First-principles data

formula & space group & system & theory & remark & result \\
\hline
TiNbN2 & P4/mmm & (001) in-plane biaxial strain of -0.75% & GGA-PBE & - & out-of-plane strain ε⊥ for the (001) orientation 0.387 % \\
In3B2As5 & R3m & - & GGA-PBEsol & - & heat of formation 0.2 eV/atom \\
rutile GeO2 & P42/mnm & -1.5% uniaxial strain along [001] & GGA-PBE & - & elastic strain energy 2.793 meV per atom; uniaxial stress σ (positive in tension) -6.218 GPa \\
HfZrMoN3 & P3m1 & +2.4% biaxial strain in the (0001) plane & MACE-MPA-0 (machine-learned potential) & - & V/N 12 Å³/atom \\
NbCrMo4N6 & P3m1 & - & GGA-PBE & - & V/N 10 Å³/atom \\
InS & I4/mcm & +0.75% uniaxial strain along [001] & GGA-PBE & - & average lateral strain -0.173 % \\
TiMo2NiSi4 & Pm & - & r2SCAN+rVV10 & doubtful: it includes the strain energy of another functional's geometry & heat of formation -0.4 eV/atom \\
FeTaS4 & P-6m2 & (0001) plane strained biaxially by +4.5%, remaining dimensions unchanged & rev-vdW-DF2 & - & calculated band gap 0.0 eV \\
ScNi6AsP3 & P-6m2 & +2.4% uniaxial deformation along [0001] & GGA-PBE & - & V/N 13 Å³/atom \\
WTeMoO9 & P3m1 & +4.5% shear, axes [0001] and [1-100] & GGA-PBEsol & doubtful & hole effective mass (harmonic mean over directions) 1.622 m_0 \\
HfZrTiN3 & C2/m & - & optB86b-vdW & doubtful: it includes the strain energy of another functional's geometry & relative energy E_rel (reference: Imm2 ordering) 1.679 meV per atom \\
ScGaN2 & Imma & - & PET-OMAD-S (machine-learned potential) & - & heat of formation -1.1 eV/atom \\